Simulation summary

monoclinic HfO2 (space group P21/c), C on O's site next to S on O's site, charge -2, on the O site with 4 Hf at 2.14 to 2.25 Å and the O site with 3 Hf at 2.04 to 2.14 Å, atom: S with 5 Hf at 2.37 to 3.16 Å and 8 O at 2.68 to 3.03 Å, part of the defect; r2SCAN ΔSCF (remark: such values missed their lab check, which had only other elements); S 2p core-level shift with respect to S_O in the 0 charge state -0.40 eV; initial-state contribution to the S 2p core-level shift relative to substitutional S on the O site in charge state 0 -0.37 eV; S 2p XPS shift due to final-state effects (referenced to sulfur substituting for oxygen in the 0 charge state) -0.03 eV